hybrid DFT (HSE06) run on rhombohedral Ba2RhP [R3m, no. 160] finished: calculated band gap = 0.00 eV